{"compound": "2H-MoS₂", "space_group": "P6₃/mmc", "system": "tin incorporated on the molybdenum sublattice", "method": "DD-RSH-CAM", "(-1/0) acceptor level above the valence band [eV]": 0.35, "(-1/0) acceptor level below the conduction band [eV]": 1.12, "(-2/-1) double acceptor level above the valence band [eV]": 0.95, "(-2/-1) double acceptor level below the conduction band [eV]": 0.52}
{"compound": "monoclinic Ga₂O₃", "system": "chromium incorporated on the gallium sublattice, on the Ga site with 4 O neighbours at a mean 1.84 Å, net spin 1 μB at charge +2 and 2 μB at charge +1, in a metastable form at charge +1", "method": "DD-r2SCAN", "(+1/+2) double donor level above the valence band [eV]": 1.34, "(+1/+2) double donor level below the conduction band [eV]": 4.20}
{"compound": "α-GeTe", "space_group": "R3m", "system": "interstitial Mn", "method": "r2SCAN+rVV10 with HSE06 band edges", "remark": "a lower state may be missing; spin-orbit coupling matters here, and is left out; less sure for a partly filled d or f shell; this method missed its lab check", "(+1/+2) double donor level above the valence band [eV]": 0.35, "(+1/+2) double donor level below the conduction band [eV]": 0.37}
{"compound": "4H-SiC", "system": "osmium incorporated on the silicon sublattice, on the quasi-cubic site of Si, net spin 1 μB at charge +1 and 0 μB at charge 0, in a metastable form at charge 0", "method": "DFT-r2SCAN", "remark": "this method missed its lab check", "(0/+1) donor level above the valence band [eV]": 0.83, "(0/+1) donor level below the conduction band [eV]": 1.78}
{"compound": "α-quartz SiO₂", "space_group": "P3₂21", "system": "phosphorus incorporated on the silicon sublattice, in its lowest form at each charge", "method": "DFT-HSE06", "remark": "not checked against measurements", "(-1/+1) transition level above the valence band [eV]": 5.87, "pressure coefficient of the (+1/-1) transition level relative to the valence band maximum [meV/GPa]": 66, "rate of change with pressure of E_C − E_T for the (+1/-1) level [meV/GPa]": 40}
{"compound": "corundum (Al₂O₃)", "system": "carbon incorporated on the aluminum sublattice neighboring carbon incorporated on the aluminum sublattice, in its lowest form at each charge", "method": "DD-r2SCAN", "remark": "not checked against measurements", "(+2/+3) triple donor level above the valence band [eV]": 1.31, "pressure coefficient of the (+3/+2) transition level relative to the valence band maximum [meV/GPa]": -15, "rate of change with pressure of E_C − E_T for the (+3/+2) level [meV/GPa]": 65}
{"compound": "GeSi3", "space_group": "P-4m2", "system": "I on Ge's site, an ordered alloy", "method": "r2SCAN with HSE06 band edges", "remark": "this method missed its lab check", "(0/+1) donor level above the valence band [eV]": 0.80, "(0/+1) donor level below the conduction band [eV]": 0.12}
{"compound": "an adatom of Au on free-standing monolayer 1T-SnSe2", "method": "rev-vdW-DF2", "remark": "such values missed their lab check", "(0/+1) donor level above the valence band [eV]": 0.39, "(0/+1) donor level below the conduction band [eV]": 0.33, "ε(+1/0) vs. vacuum [eV]": -5.79}